Simulation summary

According to r2SCAN+SOC, a substitutional As impurity at the S site (AsS) in CsYbS₂ in R-3m (substituted fraction x = 1/14) (remark: 4f levels left out; 4f moments left out) has a total spin moment per cell of 0.978 Bohr magnetons, a largest on-site spin moment of 0.323 Bohr magnetons and a highest atom-resolved orbital moment mL in absolute value of 0.003 Bohr magnetons.
At the DFT-PBEsol level, Ag₃AsSe₄ in Pmn2₁ shows a minimum optical phonon frequency ω_min at the Γ point (imaginary modes negative) of 13.33 cm-1.
According to DFT-r2SCAN, Y substituting for Ta (site 1 of 2) in SrTa4O11 in P6322 (1 in 8) has a total spin moment per cell of 2 Bohr magnetons and a largest on-site spin moment of 0.667 Bohr magnetons.
According to DSH, a neutral Li-on-Si antisite defect (LiSi) in Li₂BaSiTe₄ in I-42m (supercell of 32 atoms) has a calculated maximum gap around the Fermi energy of 1.340 eV, a calculated HOMO-LUMO energy gap ΔEHL of 0.000 eV, a total spin moment per cell of 3 Bohr magnetons and a largest on-site spin moment of 0.339 Bohr magnetons.
According to DFT-r2SCAN, the (100) surface of Ga2Al3O8 in C2/m (13.5 Å film) has a nearest-neighbor distance averaged over all atoms of 1.835 Å, a slab thickness d between the centres of the outermost atoms of 11.59 Å and a minimum interatomic distance of 1.780 Å.
At the MACE-MPA-0 (machine-learned potential) level, Co₄PtNi₃ in R3m shows a minimum optical phonon frequency ω_min at the Γ point (imaginary modes negative) of 47.17 cm-1.
According to MACE-MPA-0 (machine-learned potential), a neutral Mo vacancy in W5Mo3 in R32 (32-atom cell, W-rich) has an energy of formation of 3.67 eV.
At the DFT (LDA) level, Mg₄In₃(0001) surface in P6₃/m (slab thickness = 5.3 Å) (remark: doubtful) shows a WF of 3.71 eV.
According to DFT (LDA), Sc₂InN₃(010) surface in C2/c (slab thickness = 14.4 Å) (remark: doubtful: it includes the strain energy of another functional's geometry) has a surface energy γ of 2.41 J/m^2.
According to HSEsol, the (010) surface of Rb2Au2SeTe in Amm2 (7.0 Å film) (remark: doubtful: the cells may differ in a second way, such as a distortion that only some of them made, so their differences needn't come from the stated change) has a calculated band gap Eg of 2.54 eV.
At the PET-MAD-S 1.6 (machine-learned potential) level, Cd₃Hg₂Se₅ in Imm2 shows a heat of formation of -0.56 eV per atom.
According to WC, Al₂GeS(110) surface in I-42d (slab thickness = 9.9 Å) has a calculated smallest valence-to-conduction band gap at the same k-point of 0.632 eV.